Computed values

[transition-state theory on optB88-vdW//r2SCAN+rVV10] clean Cu(111) surface, reaction Hf(NMe2)4 → Hf(NMe2)3* + NMe2* (Hf(NMe2)4 = tetrakis(dimethylamido)hafnium) at a full inhibitor layer of butyl(dimethylamino)dimethylsilane (bound by SiMe2(nBu)(NMe2) → SiC8H20N* + ½ H2; 1.3 per nm²), surface cell area 1.48 nm², p = 10 Pa (remark: not checked against measurements; an unconfirmed saddle; the inhibitors move aside, over an unknown barrier; the product can fall back, so it assumes a further step that takes 1 s; with estimated vibrations): base-10 logarithm of the per-site net rate in s⁻¹ at 150 °C, assuming no competing reactions = -21.3, base-10 logarithm of the per-site net rate in s⁻¹ at 250 °C, assuming no competing reactions = -20.8, base-10 logarithm of the per-site net rate in s⁻¹ at 350 °C, assuming no competing reactions = -20.4
[transition-state theory on r2SCAN+rVV10] amorphous SiO2 with 4.1 Si-CH3 per nm², reaction MoOCl4 → MoOCl4* (with its Mo=O added across a bond of the surface's Si, which opens), 1.45 nm² cell, gas at 10 Pa (remark: this method missed its lab check on sticking probabilities; an unconfirmed saddle; may include the release of crowding strain; one patch of a glass that a learned potential made; the product can fall back, so it assumes a further step that takes 1 s; the slab may have a lower form; with estimated vibrations): base-10 logarithm of the per-site net rate in s⁻¹ at 150 °C, assuming no competing reactions = -16.4, base-10 logarithm of the per-site net rate in s⁻¹ at 250 °C, assuming no competing reactions = -15.8, base-10 logarithm of the per-site net rate in s⁻¹ at 350 °C, assuming no competing reactions = -15.4, base-10 logarithm of the per-site net rate in s⁻¹ at 450 °C, assuming no competing reactions = -15.1
[transition-state theory on HSE06-D3(BJ)//r2SCAN+rVV10] amorphous HfO2 with 6.7 OH per nm², reaction [C2H5O]* + MoCl5 → Cl* + [C2H5O]MoCl4 at a full inhibitor layer of ethanol (bound by EtOH + OH* → C2H5O* + H2O; 5.9 per nm²), 1.19 nm² cell, gas at 10 Pa (remark: not checked against measurements; an unconfirmed saddle; its electronic state is in doubt; one patch of a glass that a learned potential made; with estimated vibrations): base-10 logarithm of the per-site net rate in s⁻¹ at 250 °C, assuming no competing reactions = -6.1, base-10 logarithm of the per-site net rate in s⁻¹ at 400 °C, assuming no competing reactions = -5.2, base-10 logarithm of the per-site net rate in s⁻¹ at 550 °C, assuming no competing reactions = -4.6
[transition-state theory on r2SCAN+rVV10] amorphous Ta2O5 with 4.7 OH per nm², reaction O-[C4H12NSi]* + MoO2Cl2 → O-MoO2Cl* + [C4H12NSi]Cl at a full inhibitor layer of bis(dimethylamino)dimethylsilane (bound by SiMe2(NMe2)2 + H* → SiC4H12N* + C2H7N; 3.1 per nm²), less one molecule per cell,, 1.27 nm² cell, gas at 10 Pa (remark: not checked against measurements; one patch of a glass that a learned potential made; the slab has a lower form; with estimated vibrations): base-10 logarithm of the per-site net rate in s⁻¹ at 250 °C, assuming no competing reactions = -10.0, base-10 logarithm of the per-site net rate in s⁻¹ at 400 °C, assuming no competing reactions = -8.0, base-10 logarithm of the per-site net rate in s⁻¹ at 550 °C, assuming no competing reactions = -6.6
[transition-state theory on HSE06-D3(BJ)//r2SCAN+rVV10] amorphous Al₂O₃ film surface with an areal OH density of 7.2/nm², reaction O-H* + MoCp2H2 → O-MoH2(C5H5)* + CpH (MoCp2H2 = bis(cyclopentadienyl)dihydridomolybdenum) at a full inhibitor layer of acetic acid (bound by AcOH + OH* → C2H3O2* + H2O; 5.4 per nm²), less one molecule per cell,, surface cell area 1.11 nm², p = 10 Pa (remark: not checked against measurements; a higher saddle may lie on the way; an unconfirmed saddle; one patch of a glass that a learned potential made; the reference layer relaxed to a lower form; the separated products may be too high; the slab has a lower form; with estimated vibrations): base-10 logarithm of the per-site net rate in s⁻¹ at 150 °C, assuming no competing reactions = -41.2, base-10 logarithm of the per-site net rate in s⁻¹ at 250 °C, assuming no competing reactions = -33.5, base-10 logarithm of the per-site net rate in s⁻¹ at 350 °C, assuming no competing reactions = -28.2
[transition-state theory on r2SCAN+rVV10] clean Mo(110) surface, reaction MoCp2H2 → MoH(C5H5)2* + H* (MoCp2H2 = bis(cyclopentadienyl)dihydridomolybdenum) at a full inhibitor layer of aniline (bound by aniline → C6H6N* + ½ H2; 2.6 per nm²), less one molecule per cell,, surface cell area 1.54 nm², p = 10 Pa (remark: not checked against measurements; assumes that the H is carried off; with estimated vibrations): base-10 logarithm of the per-site net rate in s⁻¹ at 150 °C, assuming no competing reactions = 4.2, base-10 logarithm of the per-site net rate in s⁻¹ at 250 °C, assuming no competing reactions = 4.2, base-10 logarithm of the per-site net rate in s⁻¹ at 350 °C, assuming no competing reactions = 4.1
[transition-state theory on optB88-vdW//r2SCAN+rVV10] amorphous Si₃N₄ with 4.3×10¹⁴ cm⁻² NH₂ and 4.3×10¹⁴ cm⁻² NH, reaction N-H* + HfCl4 → N-HfCl3* + HCl at a full inhibitor layer of benzenethiol (bound by PhSH + NH2* → C6H5S* + NH3; 3.4 per nm²), less one molecule per cell,, surface cell area 1.16 nm², p = 10 Pa (remark: not checked against measurements; its edge-sharing tetrahedra may be unusually reactive; one patch of a glass that a learned potential made; the slab has a lower form; with estimated vibrations): base-10 logarithm of the per-site net rate in s⁻¹ at 150 °C, assuming no competing reactions = -5.2, base-10 logarithm of the per-site net rate in s⁻¹ at 250 °C, assuming no competing reactions = -3.0, base-10 logarithm of the per-site net rate in s⁻¹ at 350 °C, assuming no competing reactions = -2.8
[transition-state theory on rev-vdW-DF2//r2SCAN+rVV10] clean Ru(0001) surface, reaction Ru(tmm)(CO)3 → Ru(tmm)(CO)2* + CO* (Ru(tmm)(CO)3 = tricarbonyl(trimethylenemethane)ruthenium) at a full inhibitor layer of ethanol (bound by EtOH → C2H5O* + ½ H2; 5.7 per nm²), less one molecule per cell,, surface cell area 1.57 nm², p = 10 Pa (remark: not checked against measurements; from a constrained structure, not a true saddle; the inhibitors move aside, over an unknown barrier; the rate leaves out the wait in a deeper state, so may be far too fast; the top may be a constrained point on the way into the layer; with estimated vibrations): base-10 logarithm of the per-site net rate in s⁻¹ at 150 °C, assuming no competing reactions = -7.3, base-10 logarithm of the per-site net rate in s⁻¹ at 250 °C, assuming no competing reactions = -6.2, base-10 logarithm of the per-site net rate in s⁻¹ at 350 °C, assuming no competing reactions = -5.5
[transition-state theory on r2SCAN+rVV10] Cu2O(100) with 5.6 bridging OH per nm² (a model of copper's native oxide), reaction O-H* + HfCl4 → O-HfCl3* + HCl at a full inhibitor layer of aniline (bound by aniline + OH* → C6H6N* + H2O; 4.2 per nm²), less one molecule per cell,, 1.43 nm² cell, gas at 10 Pa (remark: not checked against measurements; with estimated vibrations): base-10 logarithm of the per-site net rate in s⁻¹ at 150 °C, assuming no competing reactions = 3.1, base-10 logarithm of the per-site net rate in s⁻¹ at 250 °C, assuming no competing reactions = 4.0, base-10 logarithm of the per-site net rate in s⁻¹ at 350 °C, assuming no competing reactions = 3.9
[transition-state theory on ωB97M-V//r2SCAN+rVV10] amorphous InGaZnO4 with 6.9 OH per nm², reaction Mo(CO)6 → Mo(CO)5* + CO, 1.16 nm² cell, gas at 10 Pa (remark: r2SCAN+rVV10 missed its lab check on sticking probabilities; one patch of a glass that a learned potential made; the slab has a lower form): base-10 logarithm of the per-site net rate in s⁻¹ at 150 °C, assuming no competing reactions = -5.2, base-10 logarithm of the per-site net rate in s⁻¹ at 250 °C, assuming no competing reactions = -4.3, base-10 logarithm of the per-site net rate in s⁻¹ at 350 °C, assuming no competing reactions = -3.6, base-10 logarithm of the per-site net rate in s⁻¹ at 450 °C, assuming no competing reactions = -3.1
[transition-state theory on rev-vdW-DF2//r2SCAN+rVV10] clean W(110) surface, reaction AlEt3 → C6H14Al* + H* (by C-H scission; AlEt3 = triethylaluminium), surface cell area 1.13 nm², p = 10 Pa (remark: this method missed its lab check on sticking probabilities; a lower path may exist; a lower, reacted state exists; with estimated vibrations): base-10 logarithm of the per-site net rate in s⁻¹ at 150 °C, assuming no competing reactions = 4.4, base-10 logarithm of the per-site net rate in s⁻¹ at 250 °C, assuming no competing reactions = 4.3, base-10 logarithm of the per-site net rate in s⁻¹ at 350 °C, assuming no competing reactions = 4.3, base-10 logarithm of the per-site net rate in s⁻¹ at 450 °C, assuming no competing reactions = 4.3
[transition-state theory on r2SCAN+rVV10] amorphous WO₃ with 4.1 × 10¹⁴ OH/cm² (model of W native oxide), reaction Hf(OtBu)4 → Hf(OtBu)3* + OtBu* (Hf(OtBu)4 = tetrakis(tert-butoxo)hafnium), surface cell area 1.46 nm², p = 10 Pa (remark: this method missed its lab check on sticking probabilities; a higher saddle may lie on the way; one patch of a glass that a learned potential made; the product can fall back, so it assumes a further step that takes 1 s; with estimated vibrations): base-10 logarithm of the per-site net rate in s⁻¹ at 150 °C, assuming no competing reactions = -0.3, base-10 logarithm of the per-site net rate in s⁻¹ at 250 °C, assuming no competing reactions = -3.7, base-10 logarithm of the per-site net rate in s⁻¹ at 350 °C, assuming no competing reactions = -6.1, base-10 logarithm of the per-site net rate in s⁻¹ at 450 °C, assuming no competing reactions = -7.8
[transition-state theory on rev-vdW-DF2//r2SCAN+rVV10] hydroxylated m-ZrO₂(1̄11) slab carrying 4.5 bridging OH per nm², reaction C6H11* + H2 → C6H12 + H* at a full inhibitor layer of 3-hexyne (bound by hexyne + H* → C6H11*; 3.0 per nm²), surface cell area 1.33 nm², p = 10 Pa (remark: r2SCAN+rVV10 missed its lab check on layers' densities and losses; the adsorbed and transition states count from slightly different forms of the surface; the reference surface relaxed to a lower form; with estimated vibrations): base-10 logarithm of the per-site net rate in s⁻¹ at 150 °C, assuming no competing reactions = -29.6, base-10 logarithm of the per-site net rate in s⁻¹ at 250 °C, assuming no competing reactions = -23.5, base-10 logarithm of the per-site net rate in s⁻¹ at 350 °C, assuming no competing reactions = -19.4, base-10 logarithm of the per-site net rate in s⁻¹ at 450 °C, assuming no competing reactions = -16.5